First-principles data

Q: What does r2SCAN shifted to the HSE06 gap give for tetragonal Cu1 La2 Li1 O2 S2 (P-4m2)?
A: The direct absorption onset at α = 1 μm⁻¹ is 3.37 eV, the calculated absorption onset relative to the band gap is 0.04 eV, the direct absorption onset at α = 10 μm⁻¹ is 4.00 eV, the 589 nm absorption coefficient due to k-conserving transitions is 0.00 per μm and the photovoltaic efficiency limit of a 0.5 μm film from direct optical transitions is 1.9 %.

Task: estimate the r2SCAN+rVV10 shifted to the HSE06 gap result for IrF3 (C2/m).
Answer: direct absorption onset at α = 1 μm⁻¹ 3.99 eV, calculated absorption onset relative to the band gap 0.28 eV, direct absorption onset at α = 10 μm⁻¹ 4.40 eV, 589 nm absorption coefficient due to k-conserving transitions 0.00 per μm and photovoltaic efficiency limit of a 0.5 μm film from direct optical transitions 0.0 %

Q: What does r2SCAN shifted to the HSE06 gap give for BiAl(BO3)2 (C2)?
A: The direct absorption onset at α = 1 μm⁻¹ is 6.03 eV, the calculated absorption onset relative to the band gap is 0.48 eV, the direct absorption onset at α = 10 μm⁻¹ is 6.14 eV, the 589 nm absorption coefficient due to k-conserving transitions is 0.00 per μm and the photovoltaic efficiency limit of a 0.5 μm film from direct optical transitions is 0.0 %.

Task: estimate the r2SCAN shifted to the HSE06 gap result for rhombohedral Al2 As2 O7 Ra1 (R32).
Answer: direct absorption onset at α = 1 μm⁻¹ 5.78 eV, calculated absorption onset relative to the band gap 0.04 eV, direct absorption onset at α = 10 μm⁻¹ 5.80 eV, 589 nm absorption coefficient due to k-conserving transitions 0.00 per μm and photovoltaic efficiency limit of a 0.5 μm film from direct optical transitions 0.0 %

Q: What does r2SCAN+U shifted to the HSE06 gap give for orthorhombic Mg14 Mn1 O16 Sr1 (Pmmm)?
A: The direct absorption onset at α = 1 μm⁻¹ is 4.96 eV, the calculated absorption onset relative to the band gap is 1.94 eV, the direct absorption onset at α = 10 μm⁻¹ is 5.98 eV, the 589 nm absorption coefficient due to k-conserving transitions is 0.00 per μm and the photovoltaic efficiency limit of a 0.5 μm film from direct optical transitions is 0.2 %.

Task: estimate the r2SCAN+rVV10 shifted to the HSE06 gap result for triclinic C$_{24}$H$_{34}$N$_4$NiS$_4$ (P-1).
Answer: direct absorption onset at α = 1 μm⁻¹ 4.06 eV, calculated absorption onset relative to the band gap 0.45 eV, direct absorption onset at α = 10 μm⁻¹ 4.19 eV, 589 nm absorption coefficient due to k-conserving transitions 0.00 per μm and photovoltaic efficiency limit of a 0.5 μm film from direct optical transitions 0.1 %

Q: What does r2SCAN shifted to the HSE06 gap give for trigonal As2 Fr1 O8 Sb1 (P-3)?
A: The direct absorption onset at α = 1 μm⁻¹ is 4.82 eV, the calculated absorption onset relative to the band gap is 0.46 eV, the direct absorption onset at α = 10 μm⁻¹ is 5.51 eV, the 589 nm absorption coefficient due to k-conserving transitions is 0.00 per μm and the photovoltaic efficiency limit of a 0.5 μm film from direct optical transitions is 0.0 %.

Task: estimate the r2SCAN shifted to the HSE06 gap result for K3LuF6 (C2/m).
Answer: direct absorption onset at α = 1 μm⁻¹ 8.40 eV, calculated absorption onset relative to the band gap 0.15 eV, direct absorption onset at α = 10 μm⁻¹ 10.43 eV, 589 nm absorption coefficient due to k-conserving transitions 0.00 per μm and photovoltaic efficiency limit of a 0.5 μm film from direct optical transitions 0.0 %

Task: estimate the r2SCAN+rVV10 shifted to the HSE06 gap result for monoclinic In1 P1 S2 Se2 (C2).
Answer: direct absorption onset at α = 1 μm⁻¹ 3.18 eV, calculated absorption onset relative to the band gap 0.44 eV, direct absorption onset at α = 10 μm⁻¹ 3.52 eV, 589 nm absorption coefficient due to k-conserving transitions 0.00 per μm and photovoltaic efficiency limit of a 0.5 μm film from direct optical transitions 2.8 %

Q: What does r2SCAN+U shifted to the HSE06 gap give for Ca3Cr2(SeO3)6 (R-3c)?
A: The direct absorption onset at α = 1 μm⁻¹ is 4.57 eV, the calculated absorption onset relative to the band gap is 0.07 eV, the direct absorption onset at α = 10 μm⁻¹ is 5.78 eV, the 589 nm absorption coefficient due to k-conserving transitions is 0.00 per μm and the photovoltaic efficiency limit of a 0.5 μm film from direct optical transitions is 0.0 %.

Task: estimate the r2SCAN shifted to the HSE06 gap result for triclinic Hg2 O2 Rb1 (P-1).
Answer: direct absorption onset at α = 1 μm⁻¹ 2.80 eV, calculated absorption onset relative to the band gap 0.25 eV, direct absorption onset at α = 10 μm⁻¹ 3.00 eV, 589 nm absorption coefficient due to k-conserving transitions 0.00 per μm and photovoltaic efficiency limit of a 0.5 μm film from direct optical transitions 6.4 %

Task: estimate the r2SCAN+U+rVV10 shifted to the HSE06 gap result for monoclinic Cl8 Fe2 Hg1 (C2/m).
Answer: direct absorption onset at α = 1 μm⁻¹ 3.39 eV, calculated absorption onset relative to the band gap 0.15 eV, direct absorption onset at α = 10 μm⁻¹ 3.56 eV, 589 nm absorption coefficient due to k-conserving transitions 0.00 per μm and photovoltaic efficiency limit of a 0.5 μm film from direct optical transitions 1.8 %

Task: estimate the r2SCAN+rVV10 shifted to the HSE06 gap result for triclinic C$_8$H$_{32}$Mg$_2$N$_2$O$_{24}$ (P-1).
Answer: direct absorption onset at α = 1 μm⁻¹ 4.36 eV, calculated absorption onset relative to the band gap 0.05 eV, direct absorption onset at α = 10 μm⁻¹ 4.58 eV, 589 nm absorption coefficient due to k-conserving transitions 0.00 per μm and photovoltaic efficiency limit of a 0.5 μm film from direct optical transitions 0.0 %

Task: estimate the r2SCAN+rVV10 shifted to the HSE06 gap result for triclinic C$_{18}$H$_{30}$Ag$_6$N$_4$O$_{18}$S$_2$ (P-1).
Answer: direct absorption onset at α = 1 μm⁻¹ 3.13 eV, calculated absorption onset relative to the band gap 0.11 eV, direct absorption onset at α = 10 μm⁻¹ 4.02 eV, 589 nm absorption coefficient due to k-conserving transitions 0.00 per μm and photovoltaic efficiency limit of a 0.5 μm film from direct optical transitions 2.4 %

Task: estimate the r2SCAN shifted to the HSE06 gap result for rhombohedral lithium hexafluoroniobate (R-3).
Answer: direct absorption onset at α = 1 μm⁻¹ 7.66 eV, calculated absorption onset relative to the band gap 0.05 eV, direct absorption onset at α = 10 μm⁻¹ 7.78 eV, 589 nm absorption coefficient due to k-conserving transitions 0.00 per μm and photovoltaic efficiency limit of a 0.5 μm film from direct optical transitions 0.0 %

Task: estimate the r2SCAN+rVV10 shifted to the HSE06 gap result for trigonal I2 Sr2 Te1 (P-3m1).
Answer: direct absorption onset at α = 1 μm⁻¹ 4.06 eV, calculated absorption onset relative to the band gap 0.55 eV, direct absorption onset at α = 10 μm⁻¹ 4.16 eV, 589 nm absorption coefficient due to k-conserving transitions 0.00 per μm and photovoltaic efficiency limit of a 0.5 μm film from direct optical transitions 0.0 %

Task: estimate the r2SCAN+rVV10 shifted to the HSE06 gap result for Cs2LiNbS4 (P-1).
Answer: direct absorption onset at α = 1 μm⁻¹ 3.51 eV, calculated absorption onset relative to the band gap 0.11 eV, direct absorption onset at α = 10 μm⁻¹ 3.63 eV, 589 nm absorption coefficient due to k-conserving transitions 0.00 per μm and photovoltaic efficiency limit of a 0.5 μm film from direct optical transitions 1.2 %

Q: What does r2SCAN shifted to the HSE06 gap give for orthorhombic potassium pentafluorotellurate (Pbcm)?
A: The direct absorption onset at α = 1 μm⁻¹ is 7.18 eV, the calculated absorption onset relative to the band gap is 0.30 eV, the direct absorption onset at α = 10 μm⁻¹ is 7.26 eV, the 589 nm absorption coefficient due to k-conserving transitions is 0.00 per μm and the photovoltaic efficiency limit of a 0.5 μm film from direct optical transitions is 0.0 %.

Q: What does r2SCAN+rVV10 shifted to the HSE06 gap give for monoclinic C$_4$H$_9$N (P2$_1$/c)?
A: The direct absorption onset at α = 1 μm⁻¹ is 5.95 eV, the calculated absorption onset relative to the band gap is 0.33 eV, the direct absorption onset at α = 10 μm⁻¹ is 7.75 eV, the 589 nm absorption coefficient due to k-conserving transitions is 0.00 per μm and the photovoltaic efficiency limit of a 0.5 μm film from direct optical transitions is 0.0 %.

Task: estimate the r2SCAN+rVV10 shifted to the HSE06 gap result for monoclinic C$_4$H$_{14}$Cl$_4$CuN$_2$ (P2$_1$/c).
Answer: direct absorption onset at α = 1 μm⁻¹ 3.33 eV, calculated absorption onset relative to the band gap 0.40 eV, direct absorption onset at α = 10 μm⁻¹ 3.33 eV, 589 nm absorption coefficient due to k-conserving transitions 0.00 per μm and photovoltaic efficiency limit of a 0.5 μm film from direct optical transitions 1.8 %

Task: estimate the r2SCAN+U+rVV10 shifted to the HSE06 gap result for orthorhombic Be2 Br6 Mn1 (Ibam).
Answer: direct absorption onset at α = 1 μm⁻¹ 5.43 eV, calculated absorption onset relative to the band gap 0.28 eV, direct absorption onset at α = 10 μm⁻¹ 5.68 eV, 589 nm absorption coefficient due to k-conserving transitions 0.00 per μm and photovoltaic efficiency limit of a 0.5 μm film from direct optical transitions 0.0 %

Q: What does r2SCAN shifted to the HSE06 gap + SOC give for monoclinic Cs2 F4 Rb1 Tl1 (P2/m)?
A: The direct absorption onset at α = 1 μm⁻¹ is 5.21 eV, the calculated absorption onset relative to the band gap is 0.15 eV, the direct absorption onset at α = 10 μm⁻¹ is 5.37 eV, the 589 nm absorption coefficient due to k-conserving transitions is 0.00 per μm and the photovoltaic efficiency limit of a 0.5 μm film from direct optical transitions is 0.0 %.

Task: estimate the r2SCAN shifted to the HSE06 gap result for monoclinic C1 Cl2 Eu1 N2 Sr1 (Cm).
Answer: direct absorption onset at α = 1 μm⁻¹ 3.41 eV, calculated absorption onset relative to the band gap 0.18 eV, direct absorption onset at α = 10 μm⁻¹ 3.51 eV, 589 nm absorption coefficient due to k-conserving transitions 0.00 per μm and photovoltaic efficiency limit of a 0.5 μm film from direct optical transitions 1.6 %

Task: estimate the r2SCAN+rVV10 shifted to the HSE06 gap result for pentahydrite (MgSO$_4$·5H$_2$O).
Answer: direct absorption onset at α = 1 μm⁻¹ 8.20 eV, calculated absorption onset relative to the band gap 1.10 eV, direct absorption onset at α = 10 μm⁻¹ 9.12 eV, 589 nm absorption coefficient due to k-conserving transitions 0.00 per μm and photovoltaic efficiency limit of a 0.5 μm film from direct optical transitions 0.0 %

Task: estimate the r2SCAN+rVV10 shifted to the HSE06 gap result for orthorhombic Rb2 Te2 Zn1 (Ibam).
Answer: direct absorption onset at α = 1 μm⁻¹ 3.07 eV, calculated absorption onset relative to the band gap 0.07 eV, direct absorption onset at α = 10 μm⁻¹ 3.43 eV, 589 nm absorption coefficient due to k-conserving transitions 0.00 per μm and photovoltaic efficiency limit of a 0.5 μm film from direct optical transitions 3.8 %

Q: What does r2SCAN+rVV10 shifted to the HSE06 gap give for C24H20N4 (I-42m)?
A: The direct absorption onset at α = 1 μm⁻¹ is 3.96 eV, the calculated absorption onset relative to the band gap is 0.06 eV, the direct absorption onset at α = 10 μm⁻¹ is 4.45 eV, the 589 nm absorption coefficient due to k-conserving transitions is 0.00 per μm and the photovoltaic efficiency limit of a 0.5 μm film from direct optical transitions is 0.0 %.

Q: What does r2SCAN+rVV10 shifted to the HSE06 gap give for monoclinic C$_{10}$H$_{10}$Cl$_2$N$_6$O$_2$Zn (P2$_1$/m)?
A: The direct absorption onset at α = 1 μm⁻¹ is 3.98 eV, the calculated absorption onset relative to the band gap is 0.15 eV, the direct absorption onset at α = 10 μm⁻¹ is 4.16 eV, the 589 nm absorption coefficient due to k-conserving transitions is 0.00 per μm and the photovoltaic efficiency limit of a 0.5 μm film from direct optical transitions is 0.1 %.

Task: estimate the r2SCAN shifted to the HSE06 gap result for rhombohedral rubidium hexahydroxostannate (R-3).
Answer: direct absorption onset at α = 1 μm⁻¹ 5.83 eV, calculated absorption onset relative to the band gap 0.20 eV, direct absorption onset at α = 10 μm⁻¹ 6.80 eV, 589 nm absorption coefficient due to k-conserving transitions 0.00 per μm and photovoltaic efficiency limit of a 0.5 μm film from direct optical transitions 0.0 %

Q: What does r2SCAN+rVV10 shifted to the HSE06 gap give for triclinic CdC$_2$O$_2$N$_2$H$_6$I$_2$ (P-1)?
A: The direct absorption onset at α = 1 μm⁻¹ is 4.68 eV, the calculated absorption onset relative to the band gap is 0.65 eV, the direct absorption onset at α = 10 μm⁻¹ is 5.02 eV, the 589 nm absorption coefficient due to k-conserving transitions is 0.00 per μm and the photovoltaic efficiency limit of a 0.5 μm film from direct optical transitions is 0.0 %.

Q: What does r2SCAN+rVV10 shifted to the HSE06 gap give for Na2AgGdBr6 (C2)?
A: The direct absorption onset at α = 1 μm⁻¹ is 4.54 eV, the calculated absorption onset relative to the band gap is 0.19 eV, the direct absorption onset at α = 10 μm⁻¹ is 6.54 eV, the 589 nm absorption coefficient due to k-conserving transitions is 0.00 per μm and the photovoltaic efficiency limit of a 0.5 μm film from direct optical transitions is 0.0 %.

Task: estimate the r2SCAN+U shifted to the HSE06 gap result for hexagonal Ba3 Mn2 O9 Ti1 (P6$_3$/mmc).
Answer: direct absorption onset at α = 1 μm⁻¹ 3.71 eV, calculated absorption onset relative to the band gap 0.16 eV, direct absorption onset at α = 10 μm⁻¹ 3.79 eV, 589 nm absorption coefficient due to k-conserving transitions 0.00 per μm and photovoltaic efficiency limit of a 0.5 μm film from direct optical transitions 0.6 %

Task: estimate the r2SCAN shifted to the HSE06 gap result for Ba2Ti6O11N2 (Cm).
Answer: direct absorption onset at α = 1 μm⁻¹ 3.25 eV, calculated absorption onset relative to the band gap 0.03 eV, direct absorption onset at α = 10 μm⁻¹ 3.68 eV, 589 nm absorption coefficient due to k-conserving transitions 0.00 per μm and photovoltaic efficiency limit of a 0.5 μm film from direct optical transitions 2.3 %